formula, case, theory, remark, CBM weight on N [%], spin splitting at the bottom of the conduction band (E_minority − E_majority) [eV]
crystalline Si3Ge (P-4m2) with 1.9×10²⁰ cm⁻³ of N impurities at 0.521% Si-site occupancy, "ordered alloy, periodic array of neutral dopants, site beside 4 Si, at the undoped r2SCAN lattice, site symmetry m, no spin-orbit coupling", TASK on r2SCAN geometries, not checked against measurements, 0.0, 0.006